•N≡Ga3 dangling bond with an added F, near the interface of Al$_2$O$_3$ on GaN(0001), interface 2 (Al$_2$O$_3$ on N-polar GaN(000-1)), 1.3 Å into the GaN | r2SCAN (remark: one site in one model; the site was built around H, so may be tight; a lower structure may be missing; the passivant doesn't stay bonded at the defect; the defect moves or rebonds away from this site; not checked against measurements) | energy released on binding a free F atom, with the defect in charge state -1 both before and after: 2.86 eV | energy released on binding a free F atom with the Fermi level in the middle of the GaN band gap: 2.86 eV
regular silicon-silicon bond with extra fluorine close to the interface between SiO$_2$ and Si(001) (model 2), in the silicon, 1.9 Å away from interface 1 | r2SCAN (remark: one site in one model; not checked against measurements) | energy released on binding a free F atom, with the defect in charge state +1 both before and after: 6.20 eV | energy released on binding a free F atom, with the defect in charge state 0 both before and after: 3.94 eV | dissociation energy to release a free F atom with the Fermi level at the VBM of Si (positive if bound): 4.64 eV | binding energy E$_b$ with respect to a free F atom (E$_F$ at Si mid-gap, E$_b$ > 0 if bound): 4.26 eV